Relaxed structures from a DFT study of these cases:
- (tert-butylimido)tris(dimethylamido)tantalum adsorbed on a full inhibitor layer of aniline (bound by aniline → C6H6N* + ½ H2; 5.4 per nm²) on bare Cu(111)
- the reaction [C6H6N]* + Ta(NtBu)(NMe2)3 → NMe2* + [C6H6N]Ta(NtBu)(NMe2)2 (Ta(NtBu)(NMe2)3 = (tert-butylimido)tris(dimethylamido)tantalum) at a full inhibitor layer of aniline (bound by aniline → C6H6N* + ½ H2; 5.4 per nm²) on bare Cu(111)
- the reaction Ta(NtBu)(NMe2)3 → C10H26N4Ta* + H* (by C-H scission; Ta(NtBu)(NMe2)3 = (tert-butylimido)tris(dimethylamido)tantalum) at a full inhibitor layer of aniline (bound by aniline → C6H6N* + ½ H2; 5.4 per nm²) on bare Cu(111)
- (tert-butylimido)tris(dimethylamido)tantalum adsorbed on a full inhibitor layer of aniline (bound by aniline → C6H6N* + ½ H2; 5.4 per nm²), less one molecule per cell, on bare Cu(111)
- the reaction Ta(NtBu)(NMe2)3 → C10H26N4Ta* + H* (by C-H scission; Ta(NtBu)(NMe2)3 = (tert-butylimido)tris(dimethylamido)tantalum) at a full inhibitor layer of aniline (bound by aniline → C6H6N* + ½ H2; 5.4 per nm²), less one molecule per cell, on bare Cu(111)
- the reaction Ta(NtBu)(NMe2)3 → Ta(NtBu)(NMe2)2* + NMe2* (Ta(NtBu)(NMe2)3 = (tert-butylimido)tris(dimethylamido)tantalum) at a full inhibitor layer of aniline (bound by aniline → C6H6N* + ½ H2; 5.4 per nm²), less one molecule per cell, on bare Cu(111)
- the reaction [C6H6N]* + Ta(NtBu)(NMe2)3 → NMe2* + [C6H6N]Ta(NtBu)(NMe2)2 (Ta(NtBu)(NMe2)3 = (tert-butylimido)tris(dimethylamido)tantalum) at a full inhibitor layer of aniline (bound by aniline → C6H6N* + ½ H2; 5.4 per nm²), less one molecule per cell, on bare Cu(111)

They can include metastable forms and reference structures, such as a clean host or a free molecule. Learned potentials proposed many of the starting structures, and made any amorphous part.

A slab (C58Cu108H75N12Ta), relaxed in r2SCAN+rVV10 with the first 54 atoms held:
254
Lattice="13.0813 0 0 -6.5407 11.3288 0 0 0 32.5" pbc="T T F"
Cu 2.907 0 6
Cu 7.267 0 6
Cu 11.628 0 6
Cu 0.727 1.259 6
Cu 5.087 1.259 6
Cu 9.448 1.259 6
Cu -1.454 2.518 6
Cu 2.907 2.518 6
Cu 7.267 2.518 6
Cu 0.727 3.776 6
Cu 5.087 3.776 6
Cu 9.448 3.776 6
Cu -1.454 5.035 6
Cu 2.907 5.035 6
Cu 7.267 5.035 6
Cu -3.634 6.294 6
Cu 0.727 6.294 6
Cu 5.087 6.294 6
Cu -1.454 7.553 6
Cu 2.907 7.553 6
Cu 7.267 7.553 6
Cu -3.634 8.811 6
Cu 0.727 8.811 6
Cu 5.087 8.811 6
Cu -5.814 10.07 6
Cu -1.453 10.07 6
Cu 2.907 10.07 6
Cu 1.454 0 8.056
Cu 5.814 0 8.056
Cu 10.174 0 8.056
Cu -0.727 1.259 8.056
Cu 3.634 1.259 8.056
Cu 7.994 1.259 8.056
Cu 1.454 2.518 8.056
Cu 5.814 2.518 8.056
Cu 10.174 2.518 8.056
Cu -0.727 3.776 8.056
Cu 3.634 3.776 8.056
Cu 7.994 3.776 8.056
Cu -2.907 5.035 8.056
Cu 1.454 5.035 8.056
Cu 5.814 5.035 8.056
Cu -0.727 6.294 8.056
Cu 3.634 6.294 8.056
Cu 7.994 6.294 8.056
Cu -2.907 7.553 8.056
Cu 1.454 7.553 8.056
Cu 5.814 7.553 8.056
Cu -5.087 8.811 8.056
Cu -0.727 8.811 8.056
Cu 3.634 8.811 8.056
Cu -2.907 10.07 8.056
Cu 1.454 10.07 8.056
Cu 5.814 10.07 8.056
Cu 8.711 0.008 10.035
Cu 6.519 1.255 10.057
Cu 10.908 1.256 10.084
Cu -0.007 2.466 10.148
Cu 4.356 2.508 10.095
Cu 8.717 2.533 10.083
Cu 2.193 3.768 10.11
Cu 6.503 3.798 10.148
Cu 10.895 3.752 10.087
Cu 0.015 5.03 10.077
Cu 4.327 5.009 10.147
Cu 8.723 5 10.15
Cu -2.238 6.271 10.091
Cu 2.182 6.311 10.124
Cu 6.553 6.289 10.093
Cu 0.007 7.526 10.12
Cu 4.367 7.541 10.083
Cu 8.695 7.523 10.129
Cu -2.171 8.806 10.086
Cu 2.143 8.795 10.098
Cu 6.535 8.754 10.14
Cu 4.382 10.034 10.066
Cu -4.356 10.057 10.091
Cu -0.021 10.05 10.1
Cu -6.517 11.319 10.089
Cu 2.197 1.264 10.161
Cu -2.205 11.285 10.181
Cu 7.284 0.043 12.048
Cu -1.428 5.045 12.031
Cu 5.104 6.26 12.046
Cu -1.512 7.475 12.043
Cu 7.268 10.004 12.04
Cu 2.873 10.16 11.98
Cu 5.095 11.32 12.048
Cu 5.124 1.226 12.083
Cu 9.439 1.232 12.069
Cu 7.27 2.494 12.075
Cu 0.726 3.739 12.059
Cu 2.976 7.657 12.131
Cu -3.595 8.793 12.059
Cu -1.423 2.52 12.204
Cu 2.975 2.566 12.185
Cu 9.457 3.667 12.221
Cu 7.246 5.02 12.159
Cu 2.829 5.139 12.189
Cu 0.681 6.303 12.234
Cu 0.733 8.825 12.186
Cu 5.13 8.813 12.192
Cu 0.737 1.201 12.262
Cu 5.12 3.745 12.286
Cu 9.459 6.244 12.258
Cu -1.42 10.06 12.303
Cu -3.628 11.286 12.27
N 8.012 6.04 13.639
H 7.703 7.009 13.707
N 3.899 8.526 13.749
N 10.727 3.236 13.819
N 1.819 5.894 13.831
N -0.358 9.221 13.834
N 1.842 0.615 13.856
N 3.94 3.27 13.857
H 3.44 9.418 13.947
H 7.366 9.412 13.935
H 7.564 0.218 14.118
H 0.64 3.463 14.124
H -2.243 4.218 14.08
H 3.503 4.158 14.106
H 2.27 6.764 14.106
H -0.859 8.377 14.108
H 11.457 0.661 14.164
H 2.271 1.471 14.201
H 4.926 0.759 14.274
H 5.168 6.181 14.319
H 7.122 3.625 14.351
C 8.038 5.481 14.942
C -5.572 9.898 14.912
C 10.755 2.512 15.021
C 1.397 5.284 15.021
C 4.185 7.983 15.01
C 0.257 9.717 14.988
C 0.954 10.931 15.019
C -5.04 11.19 14.983
C 11.169 1.175 15.083
C 4.216 2.635 15.082
C 0.815 4.015 15.054
C 4.712 1.332 15.18
C 7.514 4.205 15.187
C 4.847 6.767 15.187
H -4.123 7.191 15.865
C 8.514 6.215 16.036
H 6.736 8.202 15.962
H 3.237 9.617 16.025
C 7.159 9.192 16.051
C 8.036 0.094 16.196
H 8.555 1.044 16.183
C 10.474 3.16 16.232
H 10.178 4.202 16.212
H 3.534 4.318 16.233
C 1.605 5.939 16.247
H 2.058 6.923 16.249
H -0.348 8.039 16.183
C 3.782 8.69 16.151
C 0.161 8.998 16.191
C 1.696 0.403 16.263
C 11.331 0.531 16.298
H 0.036 2.43 16.25
C 3.933 3.313 16.279
C 0.472 3.417 16.255
H 5.175 10.85 16.313
C 4.878 0.726 16.418
H 2.121 1.394 16.355
C 7.409 3.706 16.477
C 5.131 6.306 16.465
H -1.323 11.03 16.462
H 6.964 2.73 16.634
H 5.658 5.372 16.581
C 8.377 5.728 17.332
C 7.337 9.753 17.311
C 10.606 2.504 17.446
C 1.27 5.333 17.448
C 4.074 8.23 17.423
C 0.705 9.487 17.368
C 1.37 10.71 17.384
C -5.202 11.031 17.402
C 11.049 1.187 17.492
C 4.148 2.723 17.513
C 0.701 4.066 17.462
C 4.611 1.414 17.595
C 7.816 4.477 17.561
H -1.145 6.556 17.55
C 4.76 7.032 17.592
H -2.329 8.734 17.745
H 8.712 6.335 18.165
H 7.035 9.198 18.197
H 3.761 8.815 18.28
H 0.611 8.896 18.273
H 1.807 11.098 18.297
H 1.467 0.185 18.368
H 11.19 0.681 18.441
H 10.382 3.045 18.36
H 3.94 3.295 18.41
H 0.434 3.579 18.391
H 1.462 5.863 18.377
C -1.634 6.83 18.478
H 4.745 0.927 18.555
H 7.702 4.103 18.572
H 5.009 6.668 18.582
C -2.299 8.044 18.584
H -3.731 10.054 18.975
H -1.079 4.999 19.448
C -1.596 5.945 19.549
H 0.293 1.541 19.744
H 2.264 3.152 19.767
C -2.955 8.379 19.77
N -3.648 9.615 19.891
H 5.052 10.302 19.95
H 6.309 1.637 20.126
H 0.165 10.573 20.052
Cu -5.375 9.415 20.638
C -2.243 6.28 20.733
H 4.068 9.01 20.668
C 0.118 1.758 20.8
C 2.029 3.385 20.805
H 1.327 4.224 20.822
C -2.923 7.485 20.847
H -0.618 2.565 20.867
C 4.878 9.736 20.867
C -0.326 10.474 21.028
C 5.799 1.516 21.091
H -0.78 9.476 21.058
N 5.217 0.192 21.205
H 5.02 2.272 21.172
H -0.296 0.862 21.267
H 2.946 3.694 21.311
N 6.077 9.072 21.296
N 2.355 1.064 21.416
C 1.424 2.158 21.495
Ta -3.183 10.935 21.5
H -2.235 5.594 21.573
H 4.483 10.437 21.626
H -3.454 7.738 21.76
H 0.445 10.518 21.809
H 6.541 1.684 21.882
H 5.075 7.498 22.276
C 5.85 8.262 22.461
H 6.763 7.744 22.762
C 1.148 2.479 22.968
H 0.474 3.335 23.054
H 5.501 8.854 23.328
H -1.417 9.312 23.281
N -3.382 10.085 23.288
H 0.688 1.624 23.466
H 2.081 2.718 23.483
H -5.387 10.606 23.608
C -2.285 9.394 23.94
H -2.58 8.376 24.228
C -4.544 10.183 24.153
H -4.841 9.188 24.51
H -1.965 9.918 24.851
H -4.336 10.806 25.034

A slab (C44Cu108H48N8), relaxed in r2SCAN+rVV10 with the first 54 atoms held:
208
Lattice="13.0813 0 0 -6.5407 11.3288 0 0 0 32.5" pbc="T T F"
Cu 2.907 0 6
Cu 7.267 0 6
Cu 11.628 0 6
Cu 0.727 1.259 6
Cu 5.087 1.259 6
Cu 9.448 1.259 6
Cu -1.454 2.518 6
Cu 2.907 2.518 6
Cu 7.267 2.518 6
Cu 0.727 3.776 6
Cu 5.087 3.776 6
Cu 9.448 3.776 6
Cu -1.454 5.035 6
Cu 2.907 5.035 6
Cu 7.267 5.035 6
Cu -3.634 6.294 6
Cu 0.727 6.294 6
Cu 5.087 6.294 6
Cu -1.454 7.553 6
Cu 2.907 7.553 6
Cu 7.267 7.553 6
Cu -3.634 8.811 6
Cu 0.727 8.811 6
Cu 5.087 8.811 6
Cu -5.814 10.07 6
Cu -1.453 10.07 6
Cu 2.907 10.07 6
Cu 1.454 0 8.056
Cu 5.814 0 8.056
Cu 10.174 0 8.056
Cu -0.727 1.259 8.056
Cu 3.634 1.259 8.056
Cu 7.994 1.259 8.056
Cu 1.454 2.518 8.056
Cu 5.814 2.518 8.056
Cu 10.174 2.518 8.056
Cu -0.727 3.776 8.056
Cu 3.634 3.776 8.056
Cu 7.994 3.776 8.056
Cu -2.907 5.035 8.056
Cu 1.454 5.035 8.056
Cu 5.814 5.035 8.056
Cu -0.727 6.294 8.056
Cu 3.634 6.294 8.056
Cu 7.994 6.294 8.056
Cu -2.907 7.553 8.056
Cu 1.454 7.553 8.056
Cu 5.814 7.553 8.056
Cu -5.087 8.811 8.056
Cu -0.727 8.811 8.056
Cu 3.634 8.811 8.056
Cu -2.907 10.07 8.056
Cu 1.454 10.07 8.056
Cu 5.814 10.07 8.056
Cu 8.71 0.01 10.033
Cu 6.517 1.255 10.056
Cu 10.909 1.258 10.083
Cu 4.355 2.509 10.096
Cu 8.717 2.535 10.083
Cu 2.193 3.769 10.11
Cu 6.499 3.798 10.144
Cu 10.896 3.753 10.088
Cu 0.016 5.03 10.077
Cu 4.326 5.01 10.146
Cu 8.724 5.001 10.145
Cu -2.236 6.273 10.092
Cu 2.182 6.314 10.123
Cu 6.552 6.29 10.089
Cu 0.006 7.529 10.12
Cu 4.367 7.544 10.084
Cu 8.695 7.526 10.124
Cu -2.17 8.808 10.087
Cu 2.142 8.797 10.098
Cu 6.534 8.755 10.141
Cu 4.382 10.037 10.065
Cu -4.356 10.059 10.092
Cu -0.023 10.051 10.101
Cu -6.515 11.321 10.089
Cu 2.198 1.264 10.167
Cu -0.004 2.467 10.15
Cu -2.206 11.286 10.184
Cu 7.282 0.045 12.041
Cu -1.428 5.047 12.03
Cu 5.103 6.264 12.043
Cu -1.512 7.481 12.047
Cu 7.269 10.004 12.039
Cu 2.875 10.164 11.976
Cu 5.1 11.324 12.048
Cu 5.119 1.228 12.085
Cu 9.442 1.236 12.065
Cu 7.267 2.497 12.072
Cu 0.727 3.736 12.064
Cu 7.241 5.014 12.146
Cu 2.977 7.664 12.132
Cu -3.597 8.794 12.06
Cu -1.419 2.522 12.204
Cu 2.972 2.566 12.189
Cu 9.459 3.668 12.224
Cu 2.826 5.143 12.185
Cu 9.458 6.246 12.245
Cu 0.677 6.305 12.229
Cu 0.731 8.827 12.19
Cu 5.131 8.818 12.194
Cu 0.745 1.195 12.274
Cu 5.115 3.749 12.289
Cu -1.42 10.06 12.311
Cu -3.631 11.279 12.28
N 7.994 6.06 13.608
H 7.681 7.028 13.655
N 10.747 3.259 13.819
N 1.811 5.895 13.825
N 3.892 8.553 13.754
N -0.338 9.25 13.844
N 1.857 0.603 13.899
N 3.925 3.296 13.861
H 3.432 9.446 13.946
H 7.59 0.255 14.046
H 7.348 9.428 14.001
H -2.223 4.242 14.075
H 3.473 4.18 14.095
H 2.255 6.772 14.089
H -0.834 8.412 14.144
H 11.499 0.693 14.177
H 2.296 1.463 14.223
H 0.687 3.441 14.185
H 4.975 0.823 14.307
H 5.153 6.213 14.32
H 7.124 3.648 14.37
C 8.026 5.524 14.918
C 10.78 2.542 15.025
C 1.372 5.315 15.026
C 4.172 8.013 15.014
C 0.276 9.788 14.982
C -5.575 9.91 14.975
C 0.98 10.998 14.967
C -5.011 11.202 15.03
C 11.204 1.208 15.093
C 4.206 2.683 15.094
C 0.824 4.032 15.096
C 4.739 1.395 15.208
C 7.514 4.249 15.191
C 4.831 6.794 15.189
H -4.142 7.258 15.796
C 8.501 6.284 15.994
H 6.664 8.257 16.027
H 3.227 9.649 16.035
C 8.066 0.207 16.121
H 8.586 1.155 16.068
C 7.127 9.23 16.11
C 10.485 3.19 16.232
H 10.184 4.23 16.207
H 3.45 4.349 16.226
C 1.534 6.024 16.226
H 1.959 7.019 16.197
C 3.769 8.719 16.158
C 0.172 9.12 16.213
C 1.76 0.414 16.302
C 11.349 0.565 16.311
H 0.068 2.473 16.342
C 3.887 3.361 16.284
C 0.477 3.473 16.316
H -0.357 8.174 16.254
H 5.178 10.878 16.327
H 2.206 1.396 16.386
C 4.923 0.809 16.452
C 7.422 3.778 16.493
C 5.101 6.323 16.465
H -1.255 11.123 16.515
H 5.621 5.385 16.579
H 6.986 2.802 16.674
C 8.376 5.825 17.3
H -2.09 7.036 17.317
C 1.395 10.873 17.337
C 10.606 2.536 17.448
C 1.188 5.46 17.444
C 4.044 8.244 17.429
C 0.721 9.657 17.367
C 7.306 9.793 17.396
C 11.051 1.22 17.501
C 4.112 2.789 17.525
C 0.657 4.178 17.501
C -5.153 11.067 17.466
C 4.629 1.502 17.621
C 7.828 4.574 17.559
C 4.719 7.04 17.594
Cu -3.861 9.428 17.84
H 8.705 6.462 18.114
H 6.79 9.358 18.246
H 1.816 11.3 18.238
C -1.841 7.366 18.327
H 3.718 8.822 18.288
H 0.614 9.117 18.302
H 1.457 0.267 18.413
H 10.373 3.076 18.359
H 3.86 3.355 18.416
H 0.382 3.728 18.448
H 1.347 6.032 18.352
H -0.743 7.416 18.403
H 11.174 0.711 18.451
H 4.791 1.03 18.584
H 7.722 4.219 18.577
H 4.944 6.655 18.581
N -2.454 8.624 18.644
H -2.151 6.563 19.021
C -2.058 9.076 19.954
H -0.963 9.197 20.025
H -2.512 10.038 20.196
H -2.342 8.36 20.746

A molecule (C14H27N4Ta), relaxed in r2SCAN+rVV10:
46
C14H27N4Ta
N 0.245 -0.674 -1.554
C 0.417 -2.003 -1.914
C 1.041 -2.363 -3.119
C 1.231 -3.694 -3.452
C 0.812 -4.71 -2.598
C 0.18 -4.366 -1.408
C -0.024 -3.036 -1.071
H 0.427 -0.05 -2.329
H 1.383 -1.58 -3.789
H 1.716 -3.942 -4.39
H 0.965 -5.748 -2.86
H -0.174 -5.142 -0.739
H -0.571 -2.783 -0.168
Ta 0.051 0.141 0.303
C -1.814 3.277 -1.239
C -0.753 3.211 -0.133
C 0.462 4.056 -0.533
C -1.34 3.736 1.182
N -0.342 1.848 0.047
H -1.409 2.887 -2.174
H -2.14 4.307 -1.403
H -2.684 2.677 -0.965
H 0.178 5.101 -0.675
H 0.893 3.681 -1.462
H 1.228 4.006 0.243
H -0.593 3.682 1.976
H -1.663 4.774 1.076
H -2.199 3.132 1.48
C 2.566 1.062 1.942
N 1.756 0.055 1.295
C 2.382 -1.255 1.294
H 2.06 2.025 1.907
H 3.544 1.163 1.451
H 2.752 0.803 2.993
H 1.774 -1.989 0.75
H 3.361 -1.231 0.797
H 2.526 -1.636 2.315
C -2.795 -0.244 1.421
N -1.423 -0.706 1.346
C -1.181 -1.801 2.267
H -2.955 0.584 0.732
H -3.496 -1.048 1.161
H -3.046 0.097 2.436
H -1.384 -1.502 3.304
H -1.822 -2.664 2.039
H -0.142 -2.138 2.221

A slab (C52Cu108H69N11Ta), relaxed in r2SCAN+rVV10 with the first 54 atoms held:
241
Lattice="13.0813 0 0 -6.5407 11.3288 0 0 0 32.5" pbc="T T F"
Cu 2.907 0 6
Cu 7.267 0 6
Cu 11.628 0 6
Cu 0.727 1.259 6
Cu 5.087 1.259 6
Cu 9.448 1.259 6
Cu -1.454 2.518 6
Cu 2.907 2.518 6
Cu 7.267 2.518 6
Cu 0.727 3.776 6
Cu 5.087 3.776 6
Cu 9.448 3.776 6
Cu -1.454 5.035 6
Cu 2.907 5.035 6
Cu 7.267 5.035 6
Cu -3.634 6.294 6
Cu 0.727 6.294 6
Cu 5.087 6.294 6
Cu -1.454 7.553 6
Cu 2.907 7.553 6
Cu 7.267 7.553 6
Cu -3.634 8.811 6
Cu 0.727 8.811 6
Cu 5.087 8.811 6
Cu -5.814 10.07 6
Cu -1.453 10.07 6
Cu 2.907 10.07 6
Cu 1.454 0 8.056
Cu 5.814 0 8.056
Cu 10.174 0 8.056
Cu -0.727 1.259 8.056
Cu 3.634 1.259 8.056
Cu 7.994 1.259 8.056
Cu 1.454 2.518 8.056
Cu 5.814 2.518 8.056
Cu 10.174 2.518 8.056
Cu -0.727 3.776 8.056
Cu 3.634 3.776 8.056
Cu 7.994 3.776 8.056
Cu -2.907 5.035 8.056
Cu 1.454 5.035 8.056
Cu 5.814 5.035 8.056
Cu -0.727 6.294 8.056
Cu 3.634 6.294 8.056
Cu 7.994 6.294 8.056
Cu -2.907 7.553 8.056
Cu 1.454 7.553 8.056
Cu 5.814 7.553 8.056
Cu -5.087 8.811 8.056
Cu -0.727 8.811 8.056
Cu 3.634 8.811 8.056
Cu -2.907 10.07 8.056
Cu 1.454 10.07 8.056
Cu 5.814 10.07 8.056
Cu 6.536 1.203 10.1
Cu 10.892 1.228 10.07
Cu 2.173 1.279 10.128
Cu -0.004 2.478 10.104
Cu 4.349 2.496 10.09
Cu 8.713 2.515 10.065
Cu 6.487 3.747 10.095
Cu 2.174 3.775 10.109
Cu 10.903 3.758 10.071
Cu 4.316 4.998 10.136
Cu 8.731 5.034 10.089
Cu 0.006 5.056 10.088
Cu -2.212 6.287 10.106
Cu 2.188 6.313 10.131
Cu 6.551 6.281 10.084
Cu 4.359 7.535 10.086
Cu -2.184 8.796 10.08
Cu 2.174 8.796 10.104
Cu 4.386 10.028 10.087
Cu -4.359 10.06 10.112
Cu -6.525 11.318 10.1
Cu -2.224 11.305 10.129
Cu 2.149 11.322 10.072
Cu -4.357 7.562 10.155
Cu 0.029 7.555 10.152
Cu 6.531 8.744 10.166
Cu -0.026 10.048 10.152
Cu 7.252 4.939 12.033
Cu 5.107 6.226 12.047
Cu 2.939 10.144 12.009
Cu 5.105 1.211 12.073
Cu 9.453 1.267 12.086
Cu 7.283 2.461 12.059
Cu 11.596 2.486 12.105
Cu 0.67 3.736 12.054
Cu 9.465 3.734 12.099
Cu -1.48 4.996 12.078
Cu -1.428 7.506 12.068
Cu 7.237 10.006 12.076
Cu 5.082 11.322 12.093
Cu 2.804 0.091 12.18
Cu 2.954 2.591 12.164
Cu 2.797 5.11 12.185
Cu -3.61 6.265 12.228
Cu 0.692 6.308 12.243
Cu 3 7.617 12.163
Cu -3.596 8.829 12.177
Cu 0.795 8.823 12.24
Cu -1.502 10.044 12.164
Cu 0.665 1.258 12.257
Cu 5.112 3.729 12.255
Cu 7.291 7.42 12.28
Cu 5.141 8.774 12.265
Cu 0.731 11.322 12.264
N 3.96 3.299 13.833
H 8.003 4.126 13.773
N 3.985 8.279 13.834
N -2.61 9.596 13.801
N 1.806 0.766 13.852
N 1.734 5.834 13.872
N 8.445 6.806 13.883
N 0.741 10.137 13.864
H -0.095 3.829 14.005
H 7.557 9.514 13.999
H 3.408 4.114 14.105
H 5.283 5.873 14.068
H -1.568 7.107 14.127
H 3.537 9.14 14.145
H -3.042 10.481 14.067
H 5.939 1.471 14.228
H 2.222 1.631 14.191
H 2.296 6.623 14.183
H -0.181 9.812 14.154
H 9.317 0.541 14.278
H -4.335 7.699 14.267
C 8.251 4.521 14.768
C 8.435 5.895 14.949
C -5.648 10.086 14.925
C 1.288 0.096 14.972
C 4.34 2.678 15.038
C 0.256 4.206 14.971
C 1.181 5.255 15.021
C 5.022 6.369 15.008
C 4.377 7.609 15.005
C -2.269 8.961 15.004
C 5.372 1.74 15.123
C -1.724 7.674 15.051
C 1.459 10.348 15.053
C 2.481 11.301 15.16
H 8.223 2.558 15.608
C 8.364 3.613 15.807
H -1.013 2.858 16.035
H 6.715 8.374 15.98
C -0.282 3.655 16.124
C 6.979 9.421 16.052
C 1.192 0.754 16.206
C 3.693 3.046 16.229
H 2.904 3.785 16.189
H 5.896 4.797 16.166
C 5.378 5.747 16.197
C 4.116 8.204 16.247
H 0.32 8.894 16.16
C -2.504 9.617 16.226
C 1.083 9.661 16.222
H -2.934 10.613 16.222
C 5.742 1.204 16.349
H 1.497 1.788 16.275
C 1.55 5.729 16.293
H -1.089 6.039 16.256
C 8.667 6.333 16.262
C -1.441 7.058 16.257
H 3.673 9.187 16.266
C 9.598 0.272 16.39
H 6.559 0.5 16.396
H 10.375 1.027 16.438
H 2.259 6.545 16.368
H 8.798 7.392 16.452
C 8.645 4.061 17.092
C 0.722 0.095 17.332
C 8.773 5.43 17.308
C 6.886 10.087 17.269
C 4.064 2.508 17.45
C 0.11 4.117 17.377
C 1.031 5.159 17.445
C 5.084 6.339 17.421
C 4.451 7.575 17.434
C -2.193 9.004 17.43
C 1.635 9.988 17.45
C 5.092 1.577 17.52
C -1.654 7.724 17.459
C 2.622 10.968 17.55
H 8.748 3.356 17.908
H 6.528 9.564 18.148
H 0.657 0.639 18.269
H -0.308 3.685 18.278
H 5.361 5.844 18.342
H 8.975 5.808 18.305
H 1.295 9.459 18.334
H 3.55 2.826 18.353
H 1.347 5.546 18.408
H -1.431 7.233 18.399
H 4.224 8.068 18.374
H -2.389 9.536 18.352
H 5.382 1.153 18.475
H 3.059 11.22 18.509
H 6.604 3.978 18.979
H 3.202 -0.001 19.065
H 7.515 1.688 19.14
H 3.419 5.226 19.739
H 1.612 3.445 19.868
C 2.965 0.238 20.11
H 2.37 1.15 20.113
C 6.687 4.021 20.073
H -1.201 10.164 20.139
C 7.473 1.765 20.236
H 7.694 4.398 20.31
H 5.956 4.732 20.453
H -4.195 10.746 20.504
H 7.265 0.76 20.617
H 8.475 2.053 20.59
N 6.467 2.717 20.666
C 3.134 5.55 20.742
H 2.368 6.326 20.654
H 0.574 4.527 20.812
N 4.157 0.426 20.911
C 1.368 3.778 20.879
C -1.634 10.525 21.084
H 4.01 5.986 21.226
H 0.995 2.923 21.445
H -2.27 9.725 21.489
N 3.629 3.348 21.623
C 2.615 4.359 21.558
Ta 4.89 2.098 21.713
H -0.809 10.663 21.791
H 1.503 5.612 22.948
H 7.192 0.871 23.014
C 2.258 4.822 22.975
H 3.146 5.204 23.481
N 5.389 1.783 23.623
H 1.863 3.987 23.556
C 6.631 1.101 23.926
H 6.456 0.152 24.456
H 7.285 1.719 24.557
H 3.751 2.67 24.572
C 4.672 2.148 24.826
H 4.414 1.261 25.422
H 5.277 2.806 25.466
